| formula | system | functional | remark | result |
|---|---|---|---|---|
| the reaction Ni(CH3CH(CH3)NC(CH2)NCH(CH3)CH3)(iPr-amd)* → Ni(iPr-amd)* + CH3CH(CH3)NC(CH2)NCH(CH3)CH3* on Si-terminated NiSi2(111) | iPr-amd: N,N'-diisopropylacetamidinate | rev-vdW-DF2 | close to its periodic image, so may depend on the cell's size | TS Ni···N distance (bond cleavage) 2.42 angstrom; ν‡ (magnitude of the imaginary frequency, fixed slab) 93 1/cm; q_Bader(ads) at the TS -2.15 e; zero-point vibrational energy correction to the forward reaction barrier -0.01 eV |
| hexagonal wurtzite Al0.67Sc0.33N(0001) slab between the Ti-terminated (111) surfaces of two TiN electrodes shorted together | 8 cation planes thick, ordered alloy with zigzag chains of the rarer cation, rock-salt TiN strained to fit the film, single domain, with 1/3 N added for each outermost cation at its top interface | LDA on r2SCAN+rVV10 geometries | not checked against measurements; the electrode is strained by up to 5.6%; an interface reacted; carriers spilled into the film in r2SCAN+rVV10, so barriers and fields reflect a pinned band edge, not the interface | average electron barrier of the two contacts, poled up minus poled down 0.34 eV |
| distorted, bare (100) slab of cubic TaN | C atom (bonded to 2 H, O and C) of intact adsorbed EtOH, coverage 0.65 per nm² | r2SCAN on r2SCAN+rVV10 geometries | the thin slab distorts; the surface is metastable, as it has a lower form | ground-state QTAIM charge of C 0.58 e |
| NH3 attack in aqueous solution that breaks the Si–Si bond of the silicon model compound SiH3-SiH3 | 3 further explicit waters, etchant at 1 mol/L, direct path with no adduct | r2SCAN-D4/SMD//B3LYP-D4 | this method missed its lab check | Gibbs free energy of activation ΔG‡ at 25 °C for the greatest climb from the reactants or any previously reached minimum 148.6 kJ/mol; lg(k/s⁻¹) per bond from Eyring theory at 25 °C and c(etchant) = 1 mol/L -13.2 |
| Al(CH3)F* → Al(CH3)* + F* on Rh(211) | - | harmonic transition-state theory on RPBE//rev-vdW-DF2 | - | log10 k_fwd (s⁻¹) at 200 °C 6.9; log10 k_fwd (s⁻¹) at 300 °C 8.0; log10 k_fwd (s⁻¹) at 400 °C 8.8; log10 of the reverse rate coefficient in s⁻¹ per surface site at 300 °C, for unit coverages of the reacting species 9.7 |
| β-ZrF4 (100) facet | ligand transfer F* + AlCl(CH3)2 → CH3* + AlFCl(CH3), which hands CH3 to a top Zr atom (originally bonded to 6 F), 1.54 nm² cell | HSE06-D3(BJ)//r2SCAN+rVV10 | not checked against measurements | E_ads of the reactant prior to reaction (more negative = stronger binding) -1.74 eV; reaction energy at infinite separation of both reactants and products 0.39 eV; energy of the adsorbed products relative to the separated reactants, before desorption -1.42 eV; desorption energy of the gaseous reaction product 1.81 eV |
| gaseous [RhCl(CO)2]2 | - | PBE0-D3(BJ) | - | μ 0.00 D; E(HOMO) -7.52 eV; theoretical HOMO-LUMO energy gap 5.08 eV; vibrational zero-point energy 100.3 kJ/mol; standard molar entropy S°_m(298 K) 508 J/(mol K); harmonic IR peak position of the most intense band 2131 1/cm |
| gaseous FeCp⁺ | quintet, cation of: (cyclopentadienyl)iron | ωB97X-D3(BJ) | - | minimum center–ligand bond length r(Fe–C) 2.148 angstrom; longest center-to-ligand Fe–C distance 2.229 angstrom |